Computed values

monoclinic HfO2 [P21/c], Be on Hf's site, charge -1, spin 1/2, about C1 symmetry, nucleus: Hf with 7 O at 2.02 to 2.34 Å, 2.11 Å from the atom with the most spin / HSE06 (remark: this charge is never the stable one; the isotropic part lacks core polarization) / isotropic ¹⁷⁷Hf hyperfine coupling a -33.5 MHz / axial ¹⁷⁷Hf hyperfine coupling b (A∥ = a + 2b) 1.07 MHz
zircon-type HfO4Si, P_{Si}–V_{Si} complex, charge 0, spin 1/2, about C1 symmetry, nucleus: Hf with 8 O at 1.96 to 2.41 Å, 3.18 Å from the atom with the most spin / DD-PBE0 on HSE06 geometries (remark: the isotropic part lacks core polarization) / isotropic ¹⁷⁷Hf hyperfine coupling a -5.39 MHz / axial ¹⁷⁷Hf hyperfine coupling b (A∥ = a + 2b) -0.23 MHz
ordered Hf0.5Zr0.5O2 [Pc, no. 7], C_{O}–Si_{Hf} complex, polar orthorhombic phase, Hf and Zr in alternate (001) planes, charge -1, spin 1/2, on the O site with 2 Hf and 2 Zr at a mean 2.19 Å, about C1 symmetry, nucleus: Hf with 6 O at 2.04 to 2.36 Å and 1 C at 2.35 Å, 2.35 Å from the atom with the most spin / r2SCAN on HSE06 geometries (remark: this charge is never the stable one; the isotropic part lacks core polarization) / isotropic ¹⁷⁷Hf hyperfine coupling a 63.3 MHz / axial ¹⁷⁷Hf hyperfine coupling b (A∥ = a + 2b) 9.26 MHz
θ-Al2O3 [C2/m, no. 12], Hf_{Al}, charge 0, spin 1/2, on the Al site with 6 O at a mean 1.93 Å, about Cs symmetry, nucleus: Hf with 6 O at 2.04 to 2.25 Å, part of the defect and with the most spin / DD-PBE0 on HSE06 geometries (remark: hardly checked against measurements for such a metal; the orbital term is left out, and may be large; the isotropic part lacks core polarization) / isotropic ¹⁷⁷Hf hyperfine coupling a 224 MHz / axial ¹⁷⁷Hf hyperfine coupling b (A∥ = a + 2b) -11.3 MHz